According to TASK, an O-vacancy defect near the Hf₀.₅Zr₀.₅O₂(100) (orthorhombic)/SiO₂ (amorphous) interface (4.5 Å into orthorhombic Hf₀.₅Zr₀.₅O₂ from interface 2, site bonded to 1 Hf + 2 Zr) (remark: one site in one model; a metastable level in HSE06; the same calculation in HSE06 missed its lab check) has a Fermi energy, from the orthorhombic Hf₀.₅Zr₀.₅O₂ VBM, at which charge states 0 and -1 are equally stable of 4.70 eV and a Fermi energy, from the orthorhombic Hf₀.₅Zr₀.₅O₂ VBM, at which charge states -1 and -2 are equally stable of 4.72 eV.